Calculated properties

formula; space group; functional; result
C11H9NO2Se; P-1; r2SCAN+rVV10; "electrons per atom (filled shells, N 2p) 3.6; band centre from the valence band top (filled shells, N 2p) -3.27 eV; electrons per atom (filled shells, Se 4p) 2.0; band centre from the valence band top (filled shells, Se 4p) -5.43 eV"
Ti2AsN; R3m, rhombohedral; r2SCAN meta-GGA; "electrons per atom (filled shells, Ti 3d) 2.8; band centre from the Fermi level (filled shells, Ti 3d) -2.82 eV; electrons per atom (filled shells, As 4s) 1.6; band centre from the Fermi level (filled shells, As 4s) -11.61 eV; electrons per atom (filled shells, As 4p) 3.7; band centre from the Fermi level (filled shells, As 4p) -3.60 eV"
Er2SiO4S; Cmce, orthorhombic; r2SCAN meta-GGA; "electrons per atom (filled shells, Er 5d) 1.3; band centre from the valence band top (filled shells, Er 5d) -4.69 eV; electrons per atom (filled shells, Si 3p) 0.9; band centre from the valence band top (filled shells, Si 3p) -6.70 eV; electrons per atom (filled shells, O 2p) 5.0; band centre from the valence band top (filled shells, O 2p) -5.13 eV"
BaCuAg; P-6m2, hexagonal; r2SCAN meta-GGA; "electrons per atom (filled shells, Ba 5p) 6.0; band centre from the Fermi level (filled shells, Ba 5p) -14.12 eV; electrons per atom (filled shells, Cu 3d) 9.9; band centre from the Fermi level (filled shells, Cu 3d) -2.67 eV; electrons per atom (filled shells, Ag 4d) 9.9; band centre from the Fermi level (filled shells, Ag 4d) -5.19 eV"
SrAcVO4; I4mm, tetragonal; r2SCAN+U; "electrons per atom (filled shells, Ac 6d) 1.1; band centre from the valence band top (filled shells, Ac 6d) -3.93 eV; electrons per atom (filled shells, Ac 5f) 0.4; band centre from the valence band top (filled shells, Ac 5f) -3.42 eV; electrons per atom (filled shells, V 3d) 3.1; band centre from the valence band top (filled shells, V 3d) -2.34 eV"
RhZn3; I4/mmm; r2SCAN meta-GGA; "electrons per atom (filled shells, Rh 4d) 8.9; band centre from the Fermi level (filled shells, Rh 4d) -2.58 eV; electrons per atom (filled shells, Zn 3d) 10; band centre from the Fermi level (filled shells, Zn 3d) -7.75 eV"
Ti4CSb2N; P-3m1; r2SCAN meta-GGA; "electrons per atom (filled shells, Ti 3d) 2.9; band centre from the Fermi level (filled shells, Ti 3d) -2.55 eV; electrons per atom (filled shells, C 2p) 3.4; band centre from the Fermi level (filled shells, C 2p) -3.60 eV; electrons per atom (filled shells, Sb 5s) 1.6; band centre from the Fermi level (filled shells, Sb 5s) -10.11 eV"
Sc4MgRh2Ga; R-3m, rhombohedral; r2SCAN meta-GGA; "electrons per atom (filled shells, Ga 4p) 2.8; band centre from the Fermi level (filled shells, Ga 4p) -2.37 eV"
C10H10BCl3CuF4N2S2; P-1; r2SCAN+rVV10; "electrons per atom (filled shells, B 2p) 0.8; band centre from the valence band top (filled shells, B 2p) -6.95 eV; electrons per atom (filled shells, C 2p) 2.7; band centre from the valence band top (filled shells, C 2p) -5.56 eV; electrons per atom (filled shells, S 3p) 3.8; band centre from the valence band top (filled shells, S 3p) -3.41 eV"
BaAg6Ge2; P4/mmm; r2SCAN meta-GGA; "electrons per atom (filled shells, Ge 4p) 3.4; band centre from the Fermi level (filled shells, Ge 4p) -2.58 eV"
Pd12AgSn3; P4/mmm, tetragonal; r2SCAN meta-GGA; "electrons per atom (filled shells, Sn 5p) 2.4; band centre from the Fermi level (filled shells, Sn 5p) -4.23 eV"
Mg2Ag2Ga; Cmc21, orthorhombic; r2SCAN meta-GGA; "electrons per atom (filled shells, Ag 4d) 9.8; band centre from the Fermi level (filled shells, Ag 4d) -5.42 eV; electrons per atom (filled shells, Ga 4s) 1.6; band centre from the Fermi level (filled shells, Ga 4s) -6.39 eV; electrons per atom (filled shells, Ga 4p) 3.2; band centre from the Fermi level (filled shells, Ga 4p) -2.86 eV"
RbNaPa2S5; I4/mcm, tetragonal; r2SCAN+rVV10; "electrons per atom (filled shells, Rb 4p) 6.0; band centre from the Fermi level (filled shells, Rb 4p) -12.23 eV; electrons per atom (filled shells, Pa 6d) 2.5; electrons per atom (filled shells, Pa 5f) 1.7; band centre from the Fermi level (filled shells, Pa 5f) -1.96 eV; electrons per atom (filled shells, S 3p) 4.6"
Np2Tc3Si4; P21/c, monoclinic; r2SCAN meta-GGA; "electrons per atom (filled shells, Si 3p) 2.6; band centre from the Fermi level (filled shells, Si 3p) -3.43 eV"
Mg3VN3; Cmcm, orthorhombic; r2SCAN meta-GGA; "electrons per atom (filled shells, V 3d) 3.5; band centre from the valence band top (filled shells, V 3d) -3.29 eV; electrons per atom (filled shells, N 2p) 4.6; band centre from the valence band top (filled shells, N 2p) -3.75 eV"
Y2IrTe; R3m; r2SCAN+rVV10; "electrons per atom (filled shells, Te 5p) 4.6; band centre from the Fermi level (filled shells, Te 5p) -3.18 eV"
Ba2RuIrSi2; P-4m2; r2SCAN+rVV10; "electrons per atom (filled shells, Ba 5p) 6.0; band centre from the Fermi level (filled shells, Ba 5p) -13.91 eV; electrons per atom (filled shells, Ru 4d) 7.7; band centre from the Fermi level (filled shells, Ru 4d) -2.39 eV; electrons per atom (filled shells, Ir 5d) 8.2; band centre from the Fermi level (filled shells, Ir 5d) -3.24 eV"
Sc2CoGa; Fm-3m, cubic; r2SCAN meta-GGA; "electrons per atom (filled shells, Sc 3d) 1.9; band centre from the Fermi level (filled shells, Sc 3d) -1.83 eV; electrons per atom (filled shells, Co 3d) 7.8; band centre from the Fermi level (filled shells, Co 3d) -2.22 eV; electrons per atom (filled shells, Ga 4s) 1.3; band centre from the Fermi level (filled shells, Ga 4s) -6.72 eV"
Cs2Mo3O(PO4)(P2O7)2; P21/m; r2SCAN+U; "electrons per atom (filled shells, O 2p) 5.0; band centre from the valence band top (filled shells, O 2p) -4.67 eV"
Ta2VMn3; P63/mmc, hexagonal; r2SCAN meta-GGA; "electrons per atom (filled shells, Ta 5d) 4.1; band centre from the Fermi level (filled shells, Ta 5d) -2.19 eV; electrons per atom (filled shells, V 3d) 3.9; band centre from the Fermi level (filled shells, V 3d) -1.88 eV; electrons per atom (filled shells, Mn 3d) 5.8; band centre from the Fermi level (filled shells, Mn 3d) -2.38 eV"
K2UCl4F2; P-1, triclinic; r2SCAN+U; "electrons per atom (filled shells, K 3p) 6.0; band centre from the valence band top (filled shells, K 3p) -12.93 eV; electrons per atom (filled shells, U 6d) 1.4; band centre from the valence band top (filled shells, U 6d) -4.08 eV; electrons per atom (filled shells, U 5f) 2.7; band centre from the valence band top (filled shells, U 5f) -1.00 eV"
Li2SiSeS2; Cmc21, orthorhombic; r2SCAN meta-GGA; "electrons per atom (filled shells, Si 3p) 2.2; electrons per atom (filled shells, Se 4p) 4.6; band centre from the valence band top (filled shells, Se 4p) -2.06 eV; electrons per atom (filled shells, S 3p) 5.0; band centre from the valence band top (filled shells, S 3p) -1.57 eV"
Na7U5Si4O24; P-1; r2SCAN+U; "electrons per atom (filled shells, O 2p) 4.8; band centre from the valence band top (filled shells, O 2p) -4.10 eV"
Ba2BiV3O11; P21/c; r2SCAN meta-GGA; "electrons per atom (filled shells, V 3d) 3.0; band centre from the valence band top (filled shells, V 3d) -2.98 eV; electrons per atom (filled shells, O 2p) 4.9; band centre from the valence band top (filled shells, O 2p) -1.99 eV"
Sc2RuGe; P4/mmm, tetragonal; r2SCAN meta-GGA; "electrons per atom (filled shells, Sc 3d) 1.9; band centre from the Fermi level (filled shells, Sc 3d) -2.24 eV; electrons per atom (filled shells, Ru 4d) 7.5; band centre from the Fermi level (filled shells, Ru 4d) -2.22 eV; electrons per atom (filled shells, Ge 4s) 1.5; band centre from the Fermi level (filled shells, Ge 4s) -8.98 eV"
Ca2RhPt3Ga4; P-4m2, tetragonal; r2SCAN meta-GGA; "electrons per atom (filled shells, Ga 4p) 2.3; band centre from the Fermi level (filled shells, Ga 4p) -3.47 eV"
Hf2CoZn; P4/mmm; r2SCAN meta-GGA; "electrons per atom (filled shells, Hf 5d) 3.4; band centre from the Fermi level (filled shells, Hf 5d) -2.14 eV; electrons per atom (filled shells, Co 3d) 7.7; band centre from the Fermi level (filled shells, Co 3d) -2.40 eV; electrons per atom (filled shells, Zn 3d) 9.9; band centre from the Fermi level (filled shells, Zn 3d) -7.46 eV"
Pd8GaGe2; C2/m, monoclinic; r2SCAN meta-GGA; "electrons per atom (filled shells, Ge 4s) 1.4; band centre from the Fermi level (filled shells, Ge 4s) -9.48 eV; electrons per atom (filled shells, Ge 4p) 2.6; band centre from the Fermi level (filled shells, Ge 4p) -4.38 eV"
AuGe2; Pnnm, orthorhombic; r2SCAN meta-GGA; "electrons per atom (filled shells, Au 5d) 9.4; band centre from the Fermi level (filled shells, Au 5d) -5.63 eV; electrons per atom (filled shells, Ge 4s) 1.6; band centre from the Fermi level (filled shells, Ge 4s) -8.34 eV; electrons per atom (filled shells, Ge 4p) 2.6; band centre from the Fermi level (filled shells, Ge 4p) -3.31 eV"
Tl2CrPu3O12; C2/m, monoclinic; r2SCAN+U; "electrons per atom (filled shells, Tl 6s) 1.9; band centre from the valence band top (filled shells, Tl 6s) -3.11 eV; electrons per atom (filled shells, Tl 6p) 0.3; band centre from the valence band top (filled shells, Tl 6p) -3.45 eV; electrons per atom (filled shells, Cr 3d) 4.0; band centre from the valence band top (filled shells, Cr 3d) -2.42 eV"
ZrCoBi; F-43m; r2SCAN meta-GGA; "electrons per atom (filled shells, Zr 4d) 3.1; band centre from the valence band top (filled shells, Zr 4d) -1.76 eV; electrons per atom (filled shells, Co 3d) 8.1; band centre from the valence band top (filled shells, Co 3d) -1.03 eV; electrons per atom (filled shells, Bi 6s) 1.6; band centre from the valence band top (filled shells, Bi 6s) -11.29 eV"
C10H24N2NiO6; C2, monoclinic; r2SCAN+rVV10; "electrons per atom (filled shells, C 2p) 2.7; band centre from the valence band top (filled shells, C 2p) -5.53 eV; electrons per atom (filled shells, O 2p) 4.8; band centre from the valence band top (filled shells, O 2p) -4.52 eV"